First-principles data

crystal; space group; case; theory; remark; result; observed
Mg3HfPd4; I4/mmm; neutral Pd-on-Mg antisite (next to 4 Hf, 2 Mg and 8 Pd), 32-atom cell; r2SCAN; -; near-Fermi-level density of states (DOS, window half-width ≈ 0.4 eV) 0.516 states/eV per atom; -
PdSe₆WZr; Cm; 2D form, layer count 1; r2SCAN+D3(BJ); doubtful; workfunction 5.6 eV; -
MgSSe₅Zn₅; Cm; neutral Se-site vacancy (site 2 of 5), 36-atom supercell; HSE06; doubtful: the k-mesh, or the interpolation on it, may be too coarse; "calculated widest gap in the density of states around EF 2.611 eV; calculated ε(lowest unoccupied) − ε(highest occupied) 2.611 eV"; -
Sc4Sb3S; Cmmm; -; vdW-DF3-opt2; -; near-Fermi-level density of states (DOS, window half-width ≈ 0.4 eV) 0.375 states/eV per atom; -
AlB2-type B₂Cr; P6/mmm; -; PBEsol; -; "a-axis length 2.953 angstrom; unit-cell edge length c 2.937 angstrom; crystallographic density Dx 5.512 g/cm³; mean nearest-neighbor separation 1.887 angstrom; separation of the closest pair of atoms 1.705 angstrom"; a = 2.969 Å (hexagonal), density = 5.22 g/cm³ (pycnometry)
Ga₂Rh₂Sr(010) surface; Fddd; 10.5 Å thin film; vdW-DF-cx; -; workfunction 3.6 eV; -
KNaPH; P3m1; (11-20) surface, 9.9 Å film; LDA; -; electron affinity (EA) 2.5 eV; -
Au₃BaSi; I4mm; -; PET-OMat-S (machine-learned potential); -; E_form -0.6 eV atom⁻¹; -